* CH$_{2}$ on Cp-precovered Rh(111) (1.9 Cp/nm²), cell cross-section 1.57 nm^2: optB88-vdW//rev-vdW-DF2 (remark: the same calculation in rev-vdW-DF2 missed its lab check on clean surfaces) formation energy (against CH4(g) and H2(g)) 0.84 eV
* thermal ALD of nickel on Ni(111) from (η3-allyl)(η5-cyclopentadienyl)nickel, then N$_{2}$H$_{4}$, doses: 10 Pa for 2 s then 100 Pa for 10 s, with 5 s purges: a mean-field microkinetic model on r2SCAN+rVV10//rev-vdW-DF2 (worse than guessing on published processes) (remark: this model missed its lab check; the model has no sink for the precursor's carbon, so any that stays limits growth; saturation is unsure, as dense layers rebuild the surface; self-limited growth, with solid C favoured) net Ni growth per cycle (300 °C) 0.32 atoms/nm²
* a-InGaZnO$_{4}$ with 6.9 surface OH sites per nm², band of the O-H stretch of hydrogen-bonded OH bonded to Ga and In (one mode per cell) at the reacting site after the step O-SiH2(NEt2)* + H2O → O-SiH2(OH)* + HNEt2 (earlier: SiH2(NEt2)2 binds at O-H and loses NEt2 as HNEt2), supercell cross-section 1.2 nm²: rev-vdW-DF2 (remark: such values missed their lab check in r2SCAN+rVV10; one small patch, and a learned potential made the glass; the product may have lower forms) harmonic wavenumber 3063 cm-1
* aluminium nitride (AlN), Hf-Zn pair (Hf$_\text{Al}$–Zn$_\text{Al}$), charge +1, spin 1/2, about Cs symmetry, nucleus: N with 3 Al at 1.85 to 1.88 Å and 1 Zn at 1.96 Å, 3.31 Å from the atom with the most spin, mean of 2 alike: HSE06 net p spin on the atom (in its PAW sphere) 0.042 electrons
* As_In near the interface of HfO$_{2}$ on InAs(001) with In termination, 3.5 Å into the InAs from interface 2, the lower cation-terminated (001) face of InAs against HfO2, at a site bonded to 4 As: r²SCAN (remark: one site in one model; shallow levels aren't counted) stable charge across the gap of InAs 2 e
* bare ruthenium (0001) substrate, band of the symmetric W-F stretch of F bonded to Ru and W (one mode per cell) at the reacting site before the step WF4* → WF3* + F* (earlier: WF6 dissociates at its bond to F, then the fragment gives F to the face), supercell cross-section 1.0 nm²: rev-vdW-DF2 mean length of the stretching bonds 1.949 Å
* polar Pca2_1 Hf$_{0.5}$Zr$_{0.5}$O$_{2}$(001) slab between two IrAl(110) electrodes held at the same potential, ferroelectric: ordered alloy, 8 cation layers, single domain, electrodes: CsCl-type IrAl strained to the ferroelectric, interfaces: abrupt, polarization reference: cubic fluorite: r2SCAN+rVV10 (remark: not checked against measurements) out-of-plane electric field in the film (negative if it opposes the polarization) 1.5 MV/cm
* gaseous HfCl3(hmds), name: (bis(trimethylsilyl)amido)trichlorohafnium: ωB97M-V without VV10//ωB97X-D3(BJ) (remark: not checked against measurements) mean static electronic polarizability 30.5 Å³